Calculated properties

crystal  space group  theory  remark  ΔE_mix vs. P-1 SiAsS and P-1 SnAsS [meV per atom]
SnSi3As4S4  P1  PBE0-1/3  doubtful: it includes the strain energy of another functional's geometry  10.91